Simulation summary

Q: What does DFT-r2SCAN give for 2H-SiC (space group P63mc) (started as wurtzite)?
A: The total energy with respect to the P3m1 structure is 3.86 meV per atom.

Task: estimate the DFT-PBE result for wurtzite Si₀.₅Ge₀.₅ (space group P6₃mc).
Answer: total energy with respect to the P3m1 structure 4.26 meV per atom

Task: estimate the r2SCAN+rVV10 result for HgMgSe2 (space group P63mc) (remark: doubtful: it includes the strain energy of another functional's geometry).
Answer: total energy with respect to the P3m1 structure 5.66 meV per atom

Task: estimate the PBE+D3 result for ordered ZnS₀.₅Se₀.₅ (space group R3m) (remark: doubtful).
Answer: total energy with respect to the P3m1 structure -17.37 meV per atom

Task: estimate the MACE-MPA-0+D3(BJ) (machine-learned potential) result for NaCl-type zinc sulfide.
Answer: total energy with respect to the P3m1 structure 237.1 meV per atom

Task: estimate the AM05 result for bismuth scandate (BiScO₃) (space group Pnma) (remark: doubtful: it includes the strain energy of another functional's geometry).
Answer: total energy with respect to the P3m1 structure -169.4 meV per atom

Q: What does MS2 give for SnSi₂ (space group Fm-3m) (remark: doubtful: it includes the strain energy of another functional's geometry)?
A: The total energy with respect to the P3m1 structure is 723.5 meV per atom.

Task: estimate the r2SCAN+D3(BJ) result for ordered Sn₀.₅Ge₀.₅ (space group P6₃/mmc) (remark: doubtful: it includes the strain energy of another functional's geometry).
Answer: total energy with respect to the P3m1 structure 176.8 meV per atom